DFT results

Calculations on a Si dangling bond (backed by three C) with added OH near the interface of SiO2 on the polar faces of 4H-SiC (model 3) (0.7 Å into the 4H-SiC from interface 1, the Si face, (0001), of 4H-SiC against SiO2) with HSE06 (remark: one site in one model; the site was built around H, so may be tight; a lower structure may be missing; its depth differs with its charge; not checked against measurements) yield a passivation reaction energy (negative if exothermic) exchanging atoms with O2 molecules and H2 molecules (Fermi level at mid-gap of 4H-SiC) of -5.04 eV and a passivation energy using H2O, liberating 1/2 H2, negative when exothermic, with E_F at gap centre of 4H-SiC of -2.42 eV.

With r2SCAN, we obtain for a Si dangling bond (backed by three Si, a centre of the Pb family) with added OH near the interface of Si2N2O/Si(001) interface (0.9 Å into the Si from interface 1) (remark: one site in one model; the site was built around H, so may be tight; a lower structure may be missing; its depth differs with its charge; not checked against measurements) a ΔE of passivation with O2 and H2 molecular references at E_F = E_midgap(Si), negative = exothermic of -3.80 eV and a reaction energy for passivation by H2O with release of 1/2 H2 (E_F at Si mid-gap, negative = exothermic) of -1.31 eV.